Computed values

* aminated monoclinic-phase HfO$_2$(001) surface with 3.8 nm⁻² bridging NH$_2$ plus 3.8 nm⁻² bridging OH, band of the bend of OH bonded to two Hf (the lower in wavenumber of 2 such; 3 modes per cell) at the reacting site before the step N-H* + HfCl4 → N-HfCl3* + HCl, 1.1 nm² cell: DFT (PBEsol) (remark: not checked against measurements) infrared intensity (per cell, field normal to the surface) 39 km/mol